Computed values

VSnS3Se in P21/m, No. 11, +0.75% strain applied along the [001] axis by PBE+D3(BJ) -> magnetic moment per atom 0.1 μB/atom
NaAuCl2 in Amm2, No. 38 by revPBE (remark: doubtful: it relaxed to a cell whose proportions differ from the given one's by over 8%) -> volume 24 Å3/atom
Ge5HfN8 in I-4, No. 82 by PBEsol (remark: doubtful) -> reciprocal of the direction-averaged inverse hole effective mass 0.939 mₑ
Co4HfAl3 in Im-3m, No. 229 by LDA (remark: doubtful) -> K_0 202 GPa
FeGa2S4, sheet, +1.5% biaxial strain in its plane by PBEsol -> density of states N(E) averaged over approximately E_F ± 0.2 eV 0.578 states/eV per atom, spin polarization P close to the Fermi level -52.31 %, largest on-site spin moment 3.212 Bohr magnetons, average in-plane stress (tensile positive) 2.162 N/m
La3Fe2AlO9 in Cmmm, No. 65 by PET-OMat-S (machine-learned potential) -> volume 12 Å3/atom
zincblende AlSb, -0.5% strain applied along the [111] axis by PBEsol -> lattice parameter a 6.163 Å, crystallographic density D_x 4.221 g/cc, average nearest-neighbour interatomic distance 2.664 Å, minimum distance from Sb to its nearest neighbors 2.664 Å, maximum first-shell bond length around antimony 2.670 Å, mean strain normal to the load axis 0.113 %; vs lab value: unstrained AlSb (cubic, F-43m): density 4.26 g/cm³ (298 K); unstrained AlSb (sphalerite, F-43m): a = 6.136 Å (298 K)
GeZrO3 in Pm-3m, No. 221, using the SnZrO3 cell parameters by PBEsol -> Hill-averaged Poisson ratio 0.308, longitudinal wave velocity of the polycrystalline aggregate 6.888 km s⁻¹, transverse sound velocity v_t of the polycrystalline aggregate 3.628 km s⁻¹, Debye temperature from elastic wave velocities 501.2 K